When the (010) Sr₆SeTe₅ surface in No. 12 (slab thickness = 13.9 Å) is calculated with hybrid DFT (HSE06), the theoretical bandgap is 2.29 eV.
When the point defect La_{Ca}× in CaLaRh₂ in No. 123 (simulation box of 32 atoms) is calculated with DFT-PBEsol, the electronic density of states near the Fermi level (within about 0.4 eV) is 0.443 states/eV per atom.
We ran HSEsol on HgTeSe₂ in No. 12 and found that its theoretical bandgap is 0.95 eV.
We ran DFT (r2SCAN) on the point defect V_{Si}× in Zr₂Cu₂GeSiSb₂ in No. 115 (simulation box of 32 atoms) and found that its average displacement of first-nearest-neighbor atoms away from the defect site is 0.025 Å and its maximum change in position of a host atom is 0.083 Å.
We ran r2SCAN+rVV10 on the point defect Au_{Bi} (site 2 of 2) in rhombohedral BaBiO₃ (1/6 substitution) and found that its substitution energy E_sub is 3.26 eV.
When Co₂MoSi₃ in No. 160 is calculated with DFT (r2SCAN), the directionally averaged hole effective mass (harmonic mean) is 0.898 m_0.
We ran DFT (r2SCAN) on the (100) SrCd₂Ge₂ surface in No. 139 (slab thickness = 8.9 Å) and found that its surface energy γ is 0.73 J/m².
When the point defect Pb_{Na} (next to 3 F and 3 O) in Na₂BSO₄F₃ in No. 2 (1/8 substitution) is calculated with PET-OMat-S (machine-learned potential), the substitution energy E_sub is 2.83 eV.